Calculated properties

ωB97M-V/SMD//B3LYP-D4 gives the first transition state in the aqueous cleavage of the Zr-O bond of Zr(OH)3-OZr(OH)3 (a cluster model of ZrO2) by HO2⁻ (keeping its O-O bond) (3 further explicit waters, etchant at 1 mol/L, a path on which the metal first binds the new group; at this point: Zr-O forms) a Zr-O Wiberg bond order (bond to the leaving group) of 0.51, an intrinsic atomic orbital charge on the central Zr of 1.75 e, an intrinsic atomic orbital charge on the leaving O of -0.82 e and a Zr-O Wiberg bond order (forming bond) of 0.07. PBEsol on HSE06 geometries predicts that Li on Zn's site next to Mg on Zn's site in InGaZnO4 (P2/m) (Ga and Zn ordered in rows, charge 0, spin 1/2, about C1 symmetry, nucleus: Ga with 4 O at 1.84 to 1.88 Å, 2.65 Å from the atom with the most spin) (remark: the isotropic part lacks core polarization) has an isotropic ⁶⁹Ga hyperfine coupling a of -20.1 MHz and an axial ⁶⁹Ga hyperfine coupling b (A∥ = a + 2b) of -0.16 MHz. HSE06 predicts that a carbon dopant on a boron site next to a nitrogen monovacancy in BN (F-43m) (defect charge +1, electron spin 1/2, point symmetry close to C_3v) has a net spin on all the B atoms of 0.31 electrons, a net spin on all the C atoms of 0.56 electrons and a net spin on all the N atoms of 0.13 electrons. HSE06 on r2SCAN geometries (VASP) gives Na interstitial at the (111) intrinsic stacking fault in AlSb (F-43m) (net charge +1 e) (remark: not checked against measurements; uncertain by about 0.005 eV from the potential step across the fault) a segregation energy (on the lowest site in the fault, negative if bound, from the side of the polar fault on which the guest's energy is lower) of -0.295 eV. PBEsol ΔSCF on r2SCAN+rVV10 geometries predicts that a Hf atom (in C3H8HfN; bonded to N, and to 4 O of the surface) of the adsorbed product of the step O-H* + (O)2Hf(NEtMe)2* → (O)3Hf(NEtMe)* + HNEtMe (earlier: Hf(NEtMe)4 binds at O-H and loses NEtMe as HNEtMe, then the grafted group loses NEtMe as HNEtMe to another O-H) on hydroxylated monoclinic HfO2(001), with 7.6 bridging OH per nm² (coverage 0.95 per nm²) (remark: its lab check passed, but had no case like this; its calibration, in a metal, may not carry over; the product may have lower forms; less sure for a transition metal in a compound) has a core-level Hf 4f7/2 binding energy (from the vacuum level of the adsorbate-free surface, calibrated to one measured line) of 20.63 eV. ωB97X-D3(BJ) gives the gas-phase conversion of Hf(CH3O)4 to Hf(CH3O)3Br via protonolysis by HBr with release of CH3OH a Hf-O distance (reacting bond in the first reactant) of 1.93 Å, a Hf-O Mayer bond order (reacting bond in the first reactant) of 0.98, a Hirshfeld charge on the Hf in the first reactant of 0.88 e, a H-Br distance (reacting bond in the second reactant) of 1.42 Å and a H-Br Mayer bond order (reacting bond in the second reactant) of 0.99. PBEsol + Kubo-Greenwood gives carbon atoms inserted at random interstitial positions in TiSi (Pnma) (defect-to-lattice-site ratio 6.2:100, frozen ions, orientationally averaged) (remark: not checked against measurements; may be somewhat high, as the method gives the perfect crystal a resistivity too; the host has few or slow carriers, so it may be off severalfold; the interstitials may not be on their most stable site) a residual resistivity of 130 μΩ cm and a residual resistivity per defect concentration of 21 μΩ cm per % of sites. r2SCAN+rVV10 gives Mo(CO)6 adsorbed on fluorinated bixbyite Y2O3(111), with 3.1 bridging F per nm² (coverage 0.52 per nm², intact) (remark: not checked against measurements; a bond of the surface opens) an adsorption energy (negative if bound) of -1.26 eV. PBEsol on HSE06 geometries gives an aluminum dopant on a silicon site next to an oxygen monovacancy in zircon (ZrSiO4) (charge 0, spin 1/2, about Cs symmetry, nucleus: Si with 4 O at 1.63 to 1.65 Å, 5.51 Å from the atom with the most spin) a net spin on the atom (in its Voronoi cell) of 0.004 electrons. RPBE on rescaled r2SCAN geometries gives one additional O atom incorporated in an amorphous Ru50Zr50 matrix (one supercell, lowest-energy site, Zr at 2.08, 2.08, 2.15, 2.40 and 2.47 Å, without ZPE) (remark: not checked against measurements; a learned potential made the glass) a solution energy at the most stable site (per atom, from triplet O2 gas) of -4.11 eV. r2SCAN with semicore states predicts that a Zn atom (bonded to 5 O at 1.95 to 2.46 Å) in amorphous In-Zn oxide (In:Zn = 1:2) (defect-free, quenched sample 7) (remark: such values missed their lab check; a learned potential made the glass) has a quadrupole coupling C_Q of ⁶⁷Zn of 17.1 MHz. HSE06 gives Ga on Si's site next to O on C's site in 4H-SiC (P63mc) (in its lowest form at each charge) (remark: it may have changed its form; not checked against measurements) a change in formation energy at -2% biaxial strain in the (001) plane (charge 0) of 162 meV.